crystal & space group & method & result \\
\hline
Ca2CrO4 & Pna21 & r²SCAN+U & density-of-states mass of conduction electrons 27 m0; effective density of states in the conduction band at room temperature 3.5e+21 cm⁻³; energy distance to the next-lowest conduction band with the same spin orientation 0.00 eV; hole eff. mass 14 m0; mh* (DOS) 13 m0; effective density of states in the valence band at room temperature 1.2e+21 cm⁻³ \\
Rb2AgPS4 & P-1 & r²SCAN+rVV10 & density-of-states mass of conduction electrons 1.6 m0; effective density of states in the conduction band at room temperature 5.2e+19 cm⁻³; energy separation to the next conduction band 0.12 eV; hole eff. mass 2.6 m0; mh* (DOS) 3.8 m0; effective density of states in the valence band at room temperature 1.8e+20 cm⁻³ \\
AsCuF₇ & Imma & r2SCAN & density-of-states mass of conduction electrons 9.3 m0; effective density of states in the conduction band at room temperature 7.1e+20 cm⁻³; energy distance to the next-lowest conduction band with the same spin orientation 2.71 eV; mh* (DOS) 24 m0; effective density of states in the valence band at room temperature 2.9e+21 cm⁻³; energy separation to the next valence band of the same spin 0.60 eV \\
Cs₃F₅OV & I4mm & r²SCAN+U & density-of-states mass of conduction electrons 5.1 m0; effective density of states in the conduction band at room temperature 2.9e+20 cm⁻³; energy distance to the next-lowest conduction band with the same spin orientation 0.00 eV; energy separation to the opposite-spin conduction band minimum 0.75 eV; mh* (DOS) 20 m0; effective density of states in the valence band at room temperature 2.2e+21 cm⁻³ \\